Simulation summary

[DFT-r2SCAN] heavily W-doped α-Ga₂O₃ (R-3c), [W] = 6.5×10²⁰ cm⁻³ (1.56% of Ga sites), regularly spaced neutral dopants, constrained to the pristine r2SCAN cell, no SO coupling (remark: not checked against measurements): computed centroid of the majority-spin W d-derived in-gap level, measured from the valence band maximum = 3.49 eV, computed bottom of the majority-spin W d level in the gap, above the valence band edge = 3.45 eV, computed top of the majority-spin W d level in the gap above the valence band edge = 3.59 eV, majority-spin in-gap W d level occupation = 98 %, W-projected weight of the spin-majority W d gap state = 78 %